According to r2SCAN+U, mangangordonite (MnAl2(PO4)2(OH)2·8H2O) has an effective mass of holes in a direction inclined at 5° to [110] of 27 m0.
According to r²SCAN, HfTi2NiRh2Al3 (space group Amm2) has an electric field gradient (EFG) Vzz at rhodium nuclei of 14.3 ×10²¹ V/m² and a Rh-site field-gradient asymmetry parameter of 0.11.
At the r2SCAN+rVV10 level, Cs2Tl3InBr6 (space group C2/m) shows a CBM effective mass of 0.51 m0.
According to r2SCAN+U+rVV10 shifted to the HSE06 gap, ZrVI6 (space group P-31m) has a calculated optical absorption onset relative to Eg of 0.03 eV, an absorption threshold for vertical transitions at α = 10 μm⁻¹ of 2.22 eV, a direct contribution to the absorption coefficient at 589 nm of 0.00 per μm and an ideal solar cell efficiency η (thickness L = 0.5 μm, direct absorption) of 18.0 %.
According to r²SCAN, Cu2AgZn2Al2 (space group C2/m) has a reflectance at a wavelength of 450 nm of 70 %, a reflectance at a wavelength of 550 nm of 74 %, a reflectance at a wavelength of 633 nm of 76 % and a reflectance at a wavelength of 650 nm of 77 %.
According to r²SCAN, Pd4CuTe (space group Cmcm) has a closest Pd–Cu contact distance of 2.64 angstrom, a Pd–Pd nearest-neighbor distance of 2.73 angstrom and a closest Pd–Te contact distance of 2.73 angstrom.
At the r²SCAN level, AgPS3 (space group C2/m) shows a number of electrons in occupied 4d states per Ag atom of 9.9, a centre of gravity of the occupied Ag 4d states with respect to the top of the valence band of -2.88 eV, a number of electrons in occupied 3p states per P atom of 2.8, a number of electrons in occupied 3p states per S atom of 4.5 and a centre of gravity of the occupied S 3p states with respect to the top of the valence band of -3.11 eV.
According to r²SCAN, VRhGe (space group Pnma) has an elastic constant C44 of 85.7 GPa, an elastic constant C55 of 69.8 GPa and an elastic constant C66 of 98.2 GPa.
At the r²SCAN level, V4Mo2Ga3C3 (space group C2/c) shows a (ρλ)_max (worst transport axis) of 34.7 ×10⁻¹⁶ Ω m².
At the r2SCAN+U level, Co2P3O10 (space group P-1) shows a maximum local spin magnetic moment μ_spin within a sphere of 2.92 μ_B.
At the r²SCAN level, CeCoGe2 (space group Cmcm) shows an electric field gradient (EFG) Vzz at cobalt nuclei of -2.19 ×10²¹ V/m², a Co-site field-gradient asymmetry parameter of 0.25, a Co quadrupolar coupling constant CQ (absolute value) of 22.3 MHz and a highest Co NQR frequency of 4.74 MHz.
According to r²SCAN, Ni5GeAs2 (space group Immm) has an electric field gradient (EFG) Vzz at germanium nuclei of 6.83 ×10²¹ V/m², a Ge-site field-gradient asymmetry parameter of 0.13, a Ge quadrupolar coupling constant CQ (absolute value) of 32.4 MHz, a highest Ge NQR frequency of 5.39 MHz, an electric field gradient (EFG) Vzz at arsenic nuclei of -10.5 ×10²¹ V/m² and an As-site field-gradient asymmetry parameter of 0.38.